First-principles data

Calculations on B1 ScSe ((110) plane strained biaxially by -0.75%) with DFT-LDA yield a frequency of the lowest Γ-point optical mode (negative values denote imaginary frequencies) of 258.7 cm-1. With r2SCAN+D3(BJ), we obtain for Mg2Zn2S3Te (space group Amm2) a calculated band gap of 1.60 eV.